* Ta4FeCo (I422), neutral Ta_{Fe} defect, 24-atom cell, μi = μi(pure element): MACE-MPA-0 (machine-learned potential) energy of formation 2.3 eV
* CuSbSF2 (Cmcm): hybrid DFT (HSE06) (remark: doubtful: two programs disagree under PBEsol) unit cell dimension b 12.80 Å
* YScIn2N4 (P2/m), neutral In vacancy (site 1 of 2), 32-atom cell: DFT-PBEsol (remark: doubtful: the moment doesn't fit the electron count, so bands are partly filled on this k-mesh) total magnetic moment per cell 2.353 μB, largest atomic spin magnetic moment 0.303 μB
* Au2CuZn4 (R-3m), (0001) slab, 6.8 Å thick film: BLYP work function 3.9 eV
* AgNCO (P2_1/m), B_{N} defect, substituted fraction x = 1/12: r2SCAN+D3(BJ) substitution energy E_sub 2.6 eV
* BaGaSbF (P4/nmm): DFT-PBEsol mean atomic volume 24 Å³/atom
* Ru2PtCuAl2 (Cmmm), neutral Al vacancy, 24-atom cell, from the pure elements: DFT-PBEsol energy of formation 4.1 eV
* NiAg4Al5 (Pm), neutral Ni_{Al} defect (site 1 of 5), 40-atom cell, μi = μi(pure element): MACE-MPA-0 (machine-learned potential) energy of formation -0.2 eV
* BaH5O3Cl (P4/nmm), Y_{Ba} defect, substituted fraction x = 1/4: r2SCAN+D3(BJ) total magnetic moment per cell 0.969 μB, largest atomic spin magnetic moment 0.377 μB
* LiLuSTe (P3m1): hybrid DFT (HSE06) computed energy band gap 2.5 eV
* LaRu2GeP (I4mm), neutral V_{Ru} defect, supercell size: 25 atoms: DFT (r2SCAN) average outward displacement of the defect's nearest neighbors -0.135 Å, largest host-atom relaxation distance 0.236 Å
* Ca2PdAl3 (R-3m), neutral Al_{Ca} defect, 24-atom cell, μi = μi(pure element): MACE-MPA-0 (machine-learned potential) energy of formation 1.2 eV
* InGeI3 (Cmcm), (110) slab, 4.1 Å thick film: DFT-PBEsol (remark: doubtful: the cell's symmetry or starting geometry may have kept it from a lower structure) surface energy σ 0.3 J/m^2
* ZrSn4S2Se8 (P3m1), neutral Se_{Sn} defect (site 1 of 4), 45-atom cell, μi = μi(pure element): DFT (LDA) (remark: doubtful: it includes the strain energy of another functional's geometry) energy of formation 1.6 eV
* Sr3Bi2 (R-3c), Se_{Bi} defect, substituted fraction x = 1/12: r2SCAN+D3(BJ) (remark: doubtful: the moment doesn't fit the electron count, so bands are partly filled on this k-mesh) total magnetic moment per cell 0.778 μB, largest atomic spin magnetic moment 0.030 μB
* Nb2Mn3Pt (R-3m), neutral Mn-on-Nb antisite, 24-atom cell, from the pure elements: DFT (r2SCAN) (remark: doubtful) energy of formation -0.8 eV
* CdZn2O3 (I-4m2), (100) surface, 8.3 Å film: DFT-PBEsol IP 5.7 eV
* Zn3S2Se (Pm): DFT (r2SCAN) a 6.712 Å, unit cell dimension b 3.876 Å, cell length c 9.491 Å
* HfZr4C2N3 (I4mm): DFT (r2SCAN) D(E) averaged from about 0.4 eV below to about 0.4 eV above EF 0.255 states/eV per atom
* GeSi5C6 (Cm), Al substituting for Si (site 4 of 5), 4% Al: DFT (LDA) D(E) averaged from about 0.4 eV below to about 0.4 eV above EF 0.070 states/eV per atom
* ZnO: hybrid DFT (HSE06) computed maximum bandgap in the neighbourhood of the Fermi energy 2.533 eV, computed gap between the highest occupied and lowest unoccupied levels 2.533 eV [experiment: band gap = 3.2 eV (300 K)]
* Mg2FeCo3 (R-3m), neutral Co_{Fe} defect, 24-atom cell, μi = μi(pure element): DFT (r2SCAN) energy of formation -0.1 eV
* ZrPd6Ga (P4/mmm), Ag_{Pd} defect (next to 2 Ga, 8 Pd and 2 Zr), substituted fraction x = 1/24: DFT (r2SCAN) (remark: doubtful) D(E) averaged from about 0.4 eV below to about 0.4 eV above EF 0.305 states/eV per atom
* Ga2SiSe (I-42d), (110) surface, 6.0 Å film: DFT (r2SCAN) IP 5.2 eV
* L12 AuCu3 (Pm-3m): WC D(E) averaged from about 0.4 eV below to about 0.4 eV above EF 0.297 states/eV per atom
* Ba2MnAs2O8 (P-1), neutral V_{O} defect (site 2 of 4), 26-atom cell, μi = μi(pure element): r2SCAN+rVV10 (remark: doubtful: it relaxed to a cell whose proportions differ from the given one's by over 8%) energy of formation 2.6 eV
* Al7P6As (Imm2), neutral Al_{P} defect (site 2 of 3), 28-atom cell, μi = μi(pure element): PBEsol+D3(BJ) (remark: doubtful: it includes the strain energy of another functional's geometry) energy of formation 4.3 eV
* MgCd3O4 (Cmmm): TPSS (remark: doubtful: it includes the strain energy of another functional's geometry) E_f -1.5 eV per atom
* Y2AgNi3Ge4 (C222), Zn_{Ge} defect (site 2 of 3), substituted fraction x = 1/12: DFT (LDA) (remark: doubtful: it includes the strain energy of another functional's geometry) substitution energy E_sub 0.5 eV
* Li2TlI2Cl (I-42m): DFT (r2SCAN) (remark: doubtful) hole effective mass (harmonic mean over directions) 1.379 m_e
* Ga4GeSb2Se (I-42m), Bi_{Sb} defect, substituted fraction x = 1/10: SCAN+rVV10 (remark: doubtful: it includes the strain energy of another functional's geometry) substitution energy E_sub 0.4 eV
* Sr3BiS4 (I4/mmm), neutral H_{i} defect, supercell size: 32 atoms: DFT (r2SCAN) largest host-atom relaxation distance 0.612 Å